{"formula": "aqueous oxidation of the Si-C bond of Si(OH)3-CH2SiH3 (a cluster model of SiC or SiCO) by peracetic acid", "case": "explicit solvation by 3 extra waters, 1 molar etchant, oxidation in more than one elementary step", "xc": "ωB97M-V/C-PCM//B3LYP-D4", "remark": "this method missed its lab check; probably too high, as this functional overestimates saddles with a long O-O bond", "Gibbs energy barrier at 25 °C (largest rise from the reactants or any minimum reached first) [kJ/mol]": 165.5, "log10 of the Eyring rate per bond in s⁻¹ (25 °C, 1 mol/L of etchant)": -16.2}
{"formula": "amorphous 1:2:1 indium-gallium-zinc oxide", "case": "O atom (bonded to 1 In, 1 Ga and 2 Zn; to 1 In, 1 Ga and 1 Zn without the defect; 2.83 Å from the defect) at an O vacancy holding one H (charge -1; as H on metal; the missing O was bonded to 3 In and 1 Ga; nearest metals Ga at 2.3 Å, In at 2.3 Å, In at 2.4 Å, In at 2.5 Å and Zn at 3.1 Å)", "xc": "HSE06 on r2SCAN geometries", "remark": "such values missed their lab check; a learned potential made the glass; it may ionize in a larger cell; metals trap two of the electrons, and in HSE06 such forms are almost never as stable as charge +1; includes a lasting rearrangement of the glass", "quadrupole coupling C_Q of ¹⁷O [MHz]": 3.01}
{"formula": "atomic N adsorbed on fluorinated wurtzite ZnO(10-10), with 11.9 F per nm²", "case": "adsorbate surface density 0.75 × 10¹⁸ m⁻²", "xc": "RPBE-D3//r2SCAN+rVV10", "remark": "not checked against measurements; the surface is metastable, as it has a lower form; a bond of the surface opens", "adsorption energy (negative if bound) [eV]": -1.84, "adsorption energy (against half a free N2 molecule) [eV]": 3.22}
{"formula": "a-HfO2 slab with 6.7 surface OH per nm²", "case": "tetrakis(tert-butoxo)hafnium adsorbed on a full inhibitor layer of bis(dimethylamino)dimethylsilane (bound by SiMe2(NMe2)2 + H* → SiC4H12N* + C2H7N; 1.7 per nm²), less one molecule per cell,, 1.19 nm² of surface per supercell", "xc": "transition-state theory on rev-vdW-DF2//r2SCAN+rVV10", "remark": "not checked against measurements; crowded by its periodic images; one patch of a glass that a learned potential made; with estimated vibrations", "Arrhenius activation energy of molecular desorption (250 °C) [eV]": 1.05, "log10 of the rate constant of molecular desorption in s⁻¹ (150 °C)": 8.3, "log10 of the rate constant of molecular desorption in s⁻¹ (250 °C)": 10.7, "log10 of the rate constant of molecular desorption in s⁻¹ (350 °C)": 12.3}
{"formula": "Mo(110)-(2×1) with 0.5 ML of O in threefold hollow sites", "case": "I atom (bonded to Si, and to Mo of the surface) of intact adsorbed SiH2I2, adsorbed at a surface density of 0.89 × 10¹⁴ per cm²", "xc": "PBEsol ΔSCF on r2SCAN+rVV10 geometries", "remark": "its lab check passed, but had no case like this; at best metastable, as a reacted form is lower", "core-level I 3d5/2 binding energy (from the Fermi level, calibrated to one measured line) [eV]": 620.49}
{"formula": "α-cristobalite SiO2(101) with 4.9 Si-H per nm²", "case": "etch step (*O)3SiH + HF(g) → (*O)3SiF + H2(g) (HF replacing H), simulation box with 1.63 nm² in-plane area", "xc": "HSE06-D3(BJ)//r2SCAN+rVV10", "remark": "r2SCAN+rVV10 missed its lab check on barriers", "activation barrier (from the adsorbed state) [eV]": 1.59, "transition-state energy (relative to the separated reactants) [eV]": 1.32, "reverse barrier (from the adsorbed products) [eV]": 2.73}
{"formula": "Cu", "sg": "Fm-3m", "case": "freestanding (111) thin film (t = 0.62 nm), 3-atomic-layer slab, ordered H adsorption on the top side at a coverage of 9 × 10¹⁴ atoms/cm²", "xc": "DFT (r2SCAN)", "remark": "this method missed its lab check on elements' work functions", "work function (mean of the top and bottom faces) [eV]": 4.83}
{"formula": "C_Al in the surface plane of γ-TiAl(110) (Al termination)", "case": "(hkl) based on the 4-atom cell, C displaced from the site after relaxation", "xc": "BEEF-vdW on rescaled rev-vdW-DF2 geometries", "remark": "the same calculation in rev-vdW-DF2 missed its lab check on pure metals", "substitution energy (C taken from gaseous CH4 minus 2 H2, Al returned to solid Al) [eV]": 2.40, "segregation energy (from the like site 5.5 Å deep, negative if this site is favored) [eV]": -0.94}
{"formula": "aqueous cleavage of the Si-O bond of Si(OH)3-OSiH3 (a cluster model of SiO2) by water (helped by NH4⁺)", "case": "extra explicit waters: 3, etchant: 1 M, mechanism: associative", "xc": "r2SCAN-D4/SMD//B3LYP-D4", "remark": "this method missed its lab check; the change with temperature is unreliable", "log10 of the Eyring rate per bond in s⁻¹ (80 °C, 1 mol/L of etchant)": -0.3}
{"formula": "HfZrO4", "sg": "Pc", "case": "Pt migration by the interstitial mechanism, an ordered alloy, path: the lowest for long-range travel along one line, charge 0", "xc": "DFT (r2SCAN)", "remark": "not checked against measurements", "migration barrier [eV]": 0.87}
{"formula": "short-circuited metal-insulator-metal stack (metal: Mo(110), insulator: wurtzite Al0.67Sc0.33N(0001))", "case": "8 cation planes thick, ordered alloy with zigzag chains of the rarer cation, bcc Mo strained to fit the film, abrupt single-domain model, with 2/3 N added for each outermost cation at its top interface, at the top electrode", "xc": "PBEsol on r2SCAN+rVV10 geometries", "remark": "the same calculation in r2SCAN+rVV10 missed its lab check; an electrode reconstructed; includes any change in the interface's bonding", "change in the electron barrier on polarization switching (pointing away from the electrode minus toward it) [eV]": 0.11}
{"formula": "gas-phase ion-pair formation e⁻ + Zr(CH2tBu)Cl3 → ZrCl3⁻ + CH2tBu⁺ (rearranged) + e⁻", "xc": "PBE0-D3(BJ)//ωB97X-D3(BJ)", "remark": "not checked against measurements; a ground state's spin is unsure", "thermochemical threshold energy at 0 K [eV]": 7.97}
{"formula": "gaseous Co(CO)(NO)(PF3)", "case": "name: carbonyl(nitrosyl)(trifluorophosphine)cobalt", "xc": "B2GP-PLYP-D3(BJ)//ωB97X-D3(BJ)", "remark": "not checked against measurements", "vertical ionization energy [eV]": 7.87, "adiabatic ionization energy [eV]": 7.33, "vertical electron affinity [eV]": 1.18, "adiabatic electron affinity [eV]": 1.95, "anion vertical detachment energy [eV]": 2.29}
{"formula": "amorphous form of In2O3", "case": "O atom (neighbours In at 2.07 Å (which has 5 O), In at 2.08 Å (6 O), In at 2.10 Å (5 O); 2.94 Å from the defect) at an O vacancy (charge +2; the missing O was bonded to 3 In; nearest metals In at 2.4 Å, In at 2.6 Å, In at 2.8 Å, In at 3.8 Å and In at 3.9 Å)", "xc": "LAK on r2SCAN geometries", "remark": "such values missed their lab check; a learned potential made the glass", "quadrupole coupling C_Q of ¹⁷O [MHz]": 5.62, "field-gradient asymmetry η": 0.50}
{"formula": "amorphous 2:1:2 indium-gallium-zinc oxide", "case": "O atom (bonded to 2 In, 1 Ga and 1 Zn at 1.88 to 2.34 Å), pristine, quenched model 2", "xc": "LAK on r2SCAN geometries", "remark": "such values missed their lab check; a learned potential made the glass", "quadrupole coupling C_Q of ¹⁷O [MHz]": 1.62}
{"formula": "gas-phase dissociative ionization e⁻ + InMe2(SMe) → InMe(SMe) + CH3⁺ + 2 e⁻", "xc": "r2SCAN-D4//ωB97X-D3(BJ)", "remark": "not checked against measurements", "thermochemical threshold energy at 0 K [eV]": 12.52}